DFT results

K4GaBr5 (space group #79), +1% isotropic strain within the (001) plane / LDA / volume per atom: 31.7 Å³ per atom
Lu2S2Te (space group #71) / optB88-vdW / softest optical mode frequency at q = 0 (negative if unstable): 26.68 cm⁻¹
BiTeS2 (space group #5) / LDA / volume per atom: 27.9 Å³ per atom
Cs4ZnSb2 (space group #166) / GGA-PBEsol (remark: doubtful) / one-third of the trace of the high-frequency dielectric tensor: 5.413 / direction-averaged n(0): 2.327
w-BN (space group P63mc), -1.2% uniaxial strain along [11-20] / r²SCAN / mean lateral strain ε_lat: 0.111 %
BaSr8As6 (space group #148) / LDA (remark: doubtful: it includes the strain energy of another functional's geometry) / formation enthalpy: -1.14 eV/atom
CsIBr6 (space group #166) / GGA-PBEsol (remark: without LO-TO splitting) / top zone-centre optical mode: 188 cm⁻¹
Fe2NiPb (space group F-43m) / optB88-vdW / calculated electronic band gap: 0.00 eV
BaPd2Sn (space group #166) / HSE / softest optical mode frequency at q = 0 (negative if unstable): 51.81 cm⁻¹
rock-salt NaF (space group Fm-3m) / HLE17 / calculated lowest direct bandgap: 8.502 eV [measured: band gap = 11.9 eV]
CaZn2Si2 (space group #139) / r²SCAN+SOC / calculated electronic band gap: 0.00 eV
SrPb5Te6 (space group C2/m) / B1WC / calculated lowest direct bandgap: 1.631 eV